Computed values

F6SrV (space group Fm-3m), using the SrMoF6 cell parameters by LDA → calculated energy gap 0.00 eV